DFT results

DFT (r2SCAN) gives ZrInSb2 [Amm2, No. 38] a lattice constant a of 4.324 Å, a lattice constant b of 4.033 Å, a lattice constant c of 11.52 Å, a density of 7.432 g/cm³, a mean distance to the nearest neighbour of 2.919 Å and a shortest distance between two atoms of 2.826 Å.
rev-vdW-DF2 gives a P-on-S substitution (site 2 of 4) in SnPtS4 [P3m1, No. 156] (1/16 substitution) a lattice constant a of 3.639 Å, a lattice constant c of 10.86 Å, a mean distance from the doped site to its 3 nearest neighbours of 2.370 Å and a change in volume per atom of -1.506 %.
DFT (PBEsol) gives an In-on-Sn substitution (next to 3 S and 3 Te) in Pb3Sn2S2Te3 [Cm, No. 8] (1/6 substitution) a lattice constant a of 7.529 Å, a lattice constant b of 4.350 Å, a lattice constant c of 17.95 Å, a mean distance from the doped site to its 6 nearest neighbours of 2.994 Å and a change in volume per atom of -0.480 %.
DFT (r2SCAN) predicts that ScIn2AlN4 [I-4, No. 82] has a lattice constant a of 4.798 Å, a lattice constant c of 9.611 Å, a density of 5.368 g/cm³, a mean distance to the nearest neighbour of 1.995 Å and a shortest distance between two atoms of 1.905 Å.
DFT (r2SCAN) gives In5AlAsSb5 [Cm, No. 8] a lattice constant a of 15.04 Å, a lattice constant b of 4.540 Å and a lattice constant c of 12.82 Å.
DFT (r2SCAN) gives a Cd-on-Cu substitution in Ni3Cu [C2/m, No. 12] (1/9 substitution) a lattice constant a of 4.315 Å, a lattice constant b of 2.487 Å, a lattice constant c of 8.273 Å, a mean distance from the doped site to its 12 nearest neighbours of 2.566 Å and a change in volume per atom of 2.041 %.
DFT (PBEsol) predicts that Fe2Pd6Cu [Fmmm, No. 69] has a lattice constant a of 3.885 Å, a lattice constant b of 10.90 Å, a lattice constant c of 11.65 Å, a density of 10.96 g/cm³, a mean distance to the nearest neighbour of 2.580 Å and a shortest distance between two atoms of 2.572 Å.
hybrid DFT (HSE06) predicts that a Li-on-vanadium substitution in scheelite-type YVO4 (1/8 substitution) has a lattice constant a of 5.043 Å, a lattice constant c of 11.23 Å, a mean distance from the doped site to its 4 nearest neighbours of 1.923 Å and a change in volume per atom of 1.345 %.
DFT (r2SCAN) predicts that Pt2AgSn4 [R-3m, No. 166] has a lattice constant a of 4.410 Å and a lattice constant c of 27.74 Å.
DFT (r2SCAN) gives an Al-on-Mg substitution (site 2 of 3) in Ba2Mg3Si4 [C2/m, No. 12] (dopant: Al, 8.33%) a lattice constant a of 12.12 Å, a lattice constant b of 4.603 Å, a lattice constant c of 15.59 Å, a mean distance from the doped site to its 4 nearest neighbours of 2.684 Å and a change in volume per atom of -0.834 %.
DFT (r2SCAN) predicts that a Nb-on-Ti substitution (site 2 of 2) in Ti3GaO [Cmcm, No. 63] (1/18 substitution) has a lattice constant a of 3.102 Å, a lattice constant b of 10.58 Å, a lattice constant c of 8.217 Å, a mean distance from the doped site to its 2 nearest neighbours of 2.226 Å and a change in volume per atom of 0.406 %.
DFT (r2SCAN) predicts that FeZrAs2 [P4/nmm, No. 129] has a lattice constant a of 3.842 Å and a lattice constant c of 8.787 Å.
DFT (r2SCAN) gives Ti2VMoC4 [R3m, No. 160] a lattice constant a of 3.027 Å and a lattice constant c of 29.80 Å.
DFT (r2SCAN) gives a Ga-on-Al substitution (10-fold site) in LaAl [Cmcm, No. 63] (1/16 substitution) a lattice constant a of 9.448 Å, a lattice constant b of 7.781 Å, a lattice constant c of 5.761 Å, a mean distance from the doped site to its 2 nearest neighbours of 2.753 Å and a change in volume per atom of -0.401 %.
DFT (r2SCAN) gives Pb substituting for In in AgInSTe [I212121] (1 in 8) a lattice constant a of 6.096 Å, a lattice constant b of 6.321 Å, a lattice constant c of 12.16 Å, a mean distance from the doped site to its 4 nearest neighbours of 2.859 Å and a change in volume per atom of 1.231 %.
hybrid DFT (HSE06) gives Cd2HgSSe2 [Cmc2_1, No. 36] a lattice constant a of 12.88 Å, a lattice constant b of 7.434 Å, a lattice constant c of 7.004 Å, a density of 6.095 g/cm³, a mean distance to the nearest neighbour of 2.589 Å and a shortest distance between two atoms of 2.549 Å.